At the DFT (r2SCAN) level, LaNiF₇ in P2₁ shows a magnetization M of 0.00 Bohr magnetons per atom.
At the DFT (r2SCAN) level, CsBaSb in P4/nmm shows a high-frequency dielectric constant ε∞ (r2SCAN) of 5.87.